W6Fe7 [R-3m] by DFT (PBEsol) (remark: doubtful) -> net magnetic moment μ 0.29 μ_B/atom
Ag₂CrO₂ [P3̄m1] by DFT (r2SCAN) -> net magnetic moment μ 0.55 μ_B/atom
FeGeHf [I4/mmm] by r2SCAN+rVV10 -> net magnetic moment μ 0.85 μ_B/atom
alpha-titanium trichloride, two-dimensional (2D) nanosheet, 2 layers by r2SCAN+D3(BJ) -> net magnetic moment μ 0.25 μ_B/atom
Ti2PtAl3 [P63/mmc] by DFT (r2SCAN) -> net magnetic moment μ 0.40 μ_B/atom
Al₂FeMn [Cmcm], (110) surface, 12.2 Å film by DFT (PBEsol) -> net magnetic moment μ 0.81 μ_B/atom
Pt₄S₃Se₇V [Cm], two-dimensional (2D) nanosheet, 2 layers by rVV10 -> net magnetic moment μ 0.07 μ_B/atom
InMnScSe₃ [Cmcm], (110) surface, 3.7 Å film by DFT (r2SCAN) (remark: not the ground state) -> net magnetic moment μ 0.83 μ_B/atom
HfS₂Se₂V [C2/m] by DFT (PBEsol) -> net magnetic moment μ 0.18 μ_B/atom
CoCrILiO₆ [R3] by DFT (PBEsol) -> net magnetic moment μ 0.30 μ_B/atom
TiNiSi-type CoGeMn, (010) surface, 3.7 Å film by DFT (r2SCAN) -> net magnetic moment μ 1.87 μ_B/atom
Cr₂Rh₃Zn [P4/mmm], (110) surface, 4.2 Å film by DFT (r2SCAN) -> net magnetic moment μ 0.98 μ_B/atom
FeNi₃ [Fmmm] by DFT (r2SCAN) -> net magnetic moment μ 1.29 μ_B/atom; vs expt.: Fe0.25Ni0.75 (Pm-3m): saturation moment per atom 1.22 μB (single crystal, 300 K, atomically ordered, volume magnetization)
B₂Fe₄Nb, (100) slab, about 8 Å thick (on the ordered crystal's own axes) by DFT (r2SCAN) -> net magnetic moment μ 1.41 μ_B/atom
Sr4Ti4O11 [Pmm2] by DFT (r2SCAN) -> net magnetic moment μ 0.10 μ_B/atom
CrSiTe3 [R-3], sheet, 1 layer by r2SCAN+D3(BJ) -> net magnetic moment μ 0.60 μ_B/atom
EuCuGa3 [I4mm], (100) surface, 4.2 Å film by HISS (remark: not the ground state) -> net magnetic moment μ 1.52 μ_B/atom
CoNi₄Pt₄ [I4/mmm], (100) surface, 7.9 Å film by DFT (PBEsol) -> net magnetic moment μ 0.76 μ_B/atom
CoLa₂O₆Pt [P2₁/c], (010) surface, 8.7 Å film by hybrid DFT (HSE06) -> net magnetic moment μ 0.37 μ_B/atom
cobalt [R3̄m] by DFT (r2SCAN) -> net magnetic moment μ 1.83 μ_B/atom; vs expt.: Co (hcp, P63/mmc): saturation moment per atom 1.74 μB (bulk)
CoMn₃ [P6₃/mmc], (0001) surface, 5.8 Å film by DFT (r2SCAN) -> net magnetic moment μ 3.24 μ_B/atom
CeGe₃Ir [I4mm] by DFT (PBEsol) -> net magnetic moment μ 0.11 μ_B/atom
Fe2Rh6B [Fm-3m], (111) surface, 8.9 Å film by DFT (PBEsol) -> net magnetic moment μ 0.88 μ_B/atom
Co₅Cr [Cm], (010) surface, 4.9 Å film by optB88-vdW (remark: doubtful) -> net magnetic moment μ 1.10 μ_B/atom
CoNiPd [C2/m], (100) surface, 10.6 Å film by hybrid DFT (HSE06) -> net magnetic moment μ 1.12 μ_B/atom
YMnSiN [P4/nmm], (100) surface, 7.2 Å film by vdW-DF2 -> net magnetic moment μ 0.40 μ_B/atom
FeCo4Ge, (100) film, about 15 Å thick (on the ordered crystal's own axes), with Pt for the outermost Co by DFT (PBEsol) -> net magnetic moment μ 1.09 μ_B/atom
CuPt₂, (0001) slab, about 13 Å thick, with Ni for the outermost Pt by DFT (PBEsol) (remark: doubtful) -> net magnetic moment μ 0.24 μ_B/atom
inverse Heusler FeGaMn₂ [F4̄3m], (110) surface, 6.0 Å film by DFT (r2SCAN) -> net magnetic moment μ 2.23 μ_B/atom
Co3Cu5 [R-3m], (11-20) surface, 6.2 Å film by DFT (r2SCAN) -> net magnetic moment μ 0.71 μ_B/atom
O₄TiV [I4₁md] by TM -> net magnetic moment μ 0.17 μ_B/atom
Co₃Mo [Pmmn], (100) surface, 6.0 Å film by DFT (r2SCAN) (remark: doubtful) -> net magnetic moment μ 0.68 μ_B/atom